DFT results

ωB97M-V//ωB97X-D3(BJ) predicts that the gas-phase dissociative ionization e⁻ + SnF3(OH) → SnF2(OH) + F⁺ + 2 e⁻ (remark: not checked against measurements) has a thermochemical threshold energy at 0 K of 22.03 eV. PBEsol gives α-PbO₂-type TiO₂ with 2 In and 1 Mo both substituting for Ti per 8 formula units (lowest-energy configuration found, zero stress) (remark: the same calculation in r2SCAN+rVV10 missed its lab check; these methods wrongly put other TiO2 phases below rutile; the α-PbO2-type cell's phonons weren't tested) an energy relative to the rutile phase of -60.0 meV per formula unit. rev-vdW-DF2 gives W(C₂H₄)Br/W(110) (remark: this method missed its lab check) a formation energy (against W(s), HBr(g), CH4(g) and H2(g)) of -0.63 eV. RPBE//rev-vdW-DF2 gives the (3 1 1) surface plane of cobalt disilicide [Fm3̄m, #225] (outer planes as cut: Si/Si/Co/Si at depths of 0.0/0.8/1.2/1.6 Å) (remark: not checked against measurements) a surface energy (at mid-range chemical potentials) of 1.57 J/m². r²SCAN+rVV10 gives the reaction tBuCOOH → C5H9O2* + H* (by C-H scission; tBuCOOH = pivalic acid) on clean (0001) surface of ruthenium (1.01 nm² surface unit cell) a Bader charge of the reacting C atom at the transition state of -0.18 e and a Bader charge of the reacting H atom at the transition state of -0.04 e. LAK on r²SCAN geometries gives an In atom (bonded to 5 O; to 6 O without the defect; 3.90 Å from the defect) at interstitial H (charge -1; as a hydroxyl; nearest metals In at 2.6 Å, Zn at 2.7 Å, In at 2.7 Å, In at 2.7 Å and Zn at 2.8 Å) in amorphous In-Zn oxide (In:Zn = 2:1) (remark: such values missed their lab check, which had only other elements; a learned potential made the glass; it may ionize in a larger cell; metals trap two of the electrons, and in HSE06 such forms are almost never as stable as charge +1; the sign means little, as η is near 1) a quadrupole coupling C_Q of ¹¹⁵In of 210 MHz. HSE06 gives an N atom (bonded to 2 Si at 1.70 to 1.71 Å and 1 Al at 1.82 Å; 1.5 Å into the amorphous Si3N4 from the interface) in a stack of amorphous Al₂O₃/amorphous Si₃N₄ heterostructure (remark: one small model of the interface) an intrinsic-atomic-orbital (IAO) charge of N (ground state) of -1.11 e. PBEsol on r²SCAN+rVV10 geometries predicts that a freestanding (110)-oriented tetragonal Hf₀.₅Zr₀.₅O₂ (P42/nmc) thin film with a thickness of 2 cation layers (indexing cell: 3.6 × 3.6 × 5.2 Å, cation order: alternating Hf/Zr planes, H₂O coverage: 2 per 26 Å² cell on each face) (remark: not checked against measurements) has an energy relative to the bulk monoclinic (P21/c) phase and free H2O at 0 K of -134.4 meV per cation and an energy of the crystal that it was cut from relative to the bulk monoclinic (P21/c) phase of 106.6 meV per cation. ωB97M-V/SMD//B3LYP-D4 gives the first transition state in the aqueous cleavage of the Si-B bond of Si(OH)3-BH3⁻ (a cluster model of boron-doped silicon) by water (3 further explicit waters, in pure water, direct path with no adduct; at this point: 2 H transfers) a Si-B Wiberg bond order (bond to the leaving group) of 0.86, an intrinsic atomic orbital charge on the central Si of 1.67 e and an intrinsic atomic orbital charge on the leaving B of -0.68 e. r²SCAN + Boltzmann transport with a constant mean free path gives Ga1 Pd2 Y1 [Pnma, #62] (crystal structure from r²SCAN, lattice constants ordered c < b < a) (remark: this method missed its lab check) an apparent carrier density from the size of the mean Hall coefficient at 295 K of 2.13 ×10²² cm⁻³ and a Hall mobility at 295 K per nm of mean free path of 1.76 cm²/(V s). RPBE at r²SCAN's lattice predicts that the hydrogen-vacancy pair (Hᵢ–v_N) in gallium(III) nitride (C3v-symmetric defect, net charge +2) (remark: the H fills the vacancy) has a mean distance from H to 3 Ga neighbours (for the defect's H, 72-site cell, one k-point) of 2.082 Å. r²SCAN+rVV10//rev-vdW-DF2 gives SiOH/Mo(110) (remark: the same calculation in rev-vdW-DF2 missed its lab check) a formation energy (against H2O(g), SiH4(g) and H2(g)) of -2.44 eV. r²SCAN+rVV10 on r²SCAN geometries predicts that strontium interstitial in amorphous Si₃N₄ (q = +2 e, Fermi level in mid-gap, arithmetic mean over the global-minimum sites of the cells) (remark: not checked against measurements; a learned potential made the glass; the guest binds to a flaw of the glass in some cells) has a solution energy (against bulk Sr) of -1.53 eV and a solution energy (against a free Sr atom) of -3.51 eV. LAK on r²SCAN geometries predicts that an O atom (neighbours Zn at 1.99 Å (which has 4 O), Zn at 2.00 Å (4 O), Zn at 2.02 Å (3 O), Zn at 2.03 Å (3 O); 1.81 Å from the defect) at an O vacancy holding two H (charge 0; as two H on metals; the missing O was bonded to 4 Zn; nearest metals Zn at 1.9 Å, Zn at 2.0 Å, Zn at 2.1 Å, Zn at 2.1 Å and Zn at 3.7 Å) in amorphous indium gallium zinc oxide with an atomic ratio of In:Ga:Zn = 1:1:4 (remark: such values missed their lab check; a learned potential made the glass; includes a lasting rearrangement of the glass) has a quadrupole coupling C_Q of ¹⁷O of -2.31 MHz and a field-gradient asymmetry η of 0.07. transition-state theory on rev-vdW-DF2 on r²SCAN+rVV10 geometries gives one Ar atom in amorphous Nb2O5 (remark: not checked against measurements; a learned potential made the glass; uncertain by an order of magnitude or more; a real film may be far more permeable; in some cells the top is approximate, as no saddle converged) a log10 of the permeability in mol/(m s Pa) (dilute gas, 25 °C, median over 5 cells) of -53.6, a log10 of the permeability in mol/(m s Pa) (dilute gas, 200 °C, median over 5 cells) of -39.0 and a log10 of the permeability in mol/(m s Pa) (dilute gas, 400 °C, median over 5 cells) of -31.7. rev-vdW-DF2 predicts that the reaction 3 AlH(CH3)2(g) + CoCl2(g) → CoAl(s) + 2 AlH(CH3)Cl(g) + 1/2 H2(g) + 4 CH3(g) (remark: this method missed its lab check, putting depositions too far uphill) has an electronic reaction energy of 1.70 eV, a reaction free energy with each gas at 1 bar (200 °C) of 0.14 eV, a reaction free energy with each gas at 1 bar (300 °C) of -0.12 eV and a reaction free energy with each gas at 1 bar (400 °C) of -0.39 eV.